Computed values

| compound | space group | method | result |
|---|---|---|---|
| Cs₂TlMoCl₆ | Fm-3m | r2SCAN+SOC | magnetic anisotropy constant -0.0044 MJ/m³; magnetic anisotropy energy -0.0089 meV per magnetic atom |
| AgNiS₂ | R-3m | r2SCAN+SOC | magnetic anisotropy constant -0.15 MJ/m³; magnetic anisotropy energy -0.066 meV per magnetic atom |
| Y₂Fe₅Ni₃B₂ | P6mm | r2SCAN+SOC | magnetic anisotropy constant -1.56 MJ/m³; magnetic anisotropy energy -0.19 meV per magnetic atom |
| VMn₃Ga₂C₂ | P3m1 | r2SCAN+SOC | magnetic anisotropy constant 0.31 MJ/m³; magnetic anisotropy energy 0.060 meV per magnetic atom |
| La₂YMgFe | P4/mmm | r2SCAN+SOC | magnetic anisotropy constant 0.062 MJ/m³; magnetic anisotropy energy 0.057 meV per magnetic atom |
| CrMnPd₄Ga₂ | P4/mmm | r2SCAN+SOC | magnetic anisotropy constant 0.32 MJ/m³; magnetic anisotropy energy 0.12 meV per magnetic atom |
| TiTe | P63/mmc | r2SCAN+SOC | magnetic anisotropy constant 0.80 MJ/m³; magnetic anisotropy energy 0.23 meV per magnetic atom |
| Hf₃Mn₂Co | Pmmm | r2SCAN+SOC | magnetic anisotropy constant 2.11 MJ/m³; magnetic anisotropy energy 0.64 meV per magnetic atom; magnetic anisotropy field 21 T; magnetic hardness parameter 6.56; bound on the energy product 12 kJ/m³ |